DFT results

Formula; Space group; Theory; Result; experiment
defect chalcopyrite zinc aluminum selenide; -; r²SCAN+rVV10; "density 4.35 g/cm³; energy above competing phases -28 meV/atom; cohesive energy 3.83 eV/atom"; density 4.3 g/cm³
LaTa2O6; No. 12; r2SCAN; "density 7.74 g/cm³; energy above competing phases 87 meV/atom; cohesive energy 7.34 eV/atom; states at Fermi level 0.06 per eV per atom"; -
ordered HgTe0.25Se0.5S0.25; No. 121; r²SCAN+rVV10; "density 7.90 g/cm³; energy above competing phases 30 meV/atom; cohesive energy 1.94 eV/atom; states at Fermi level 0.01 per eV per atom"; -
Zr2Ag; I4/mmm; r2SCAN; "density 7.54 g/cm³; energy above competing phases -16 meV/atom; cohesive energy 4.85 eV/atom; states at Fermi level 0.53 per eV per atom"; -
La6Mg23P; No. 225; r2SCAN; "density 3.03 g/cm³; energy above competing phases -14 meV/atom; cohesive energy 2.46 eV/atom; states at Fermi level 0.72 per eV per atom"; -
TiV3; No. 225; r2SCAN; "density 5.59 g/cm³; energy above competing phases 22 meV/atom; cohesive energy 4.67 eV/atom; states at Fermi level 1.18 per eV per atom"; -
PbCuAsO4; No. 2; r²SCAN+U; "density 6.33 g/cm³; energy above competing phases -2 meV/atom"; -
BiCuOSe; P4/nmm; r2SCAN; "density 8.81 g/cm³; energy above competing phases -8 meV/atom; cohesive energy 3.61 eV/atom"; density 8.9 g/cm³ (298 K, theoretical density from cell)